First-principles data

## InCdBiCl6 (P312)
r2SCAN+SOC results
theoretical band gap: 2.13 eV

## HfMoSn₂S₈ (C2/m, monoclinic), under an applied pressure of 1 GPa
HSE03 results
DOS within ~0.4 eV of E_F: 0.332 states/eV per atom

## AgAuTe₂ (P3m1, trigonal)
optB88-vdW results
ΔH_f: 0.07 eV/atom

## Mg₂AgGaSe₄ (I4̄2m, tetragonal), [100]–[001] shear strain: +2.25%
DFT (PBEsol) results
frequency of the lowest Γ-point optical mode (negative values denote imaginary frequencies): 42.30 1/cm
average electronic part of the relative permittivity: 6.537
directionally averaged long-wavelength refractive index: 2.557